Computed values

Al$_7$ScN$_8$ (space group #8), Cl interstitial (Cl$_\text{i}$), ordered alloy | r²SCAN | shortest Cl–Al separation, defect charge +4 2.29 Å | shortest Cl–N separation, defect charge +1 1.72 Å | shortest Cl–N separation, defect charge 0 2.07 Å | shortest Cl–Al separation, defect charge -1 2.10 Å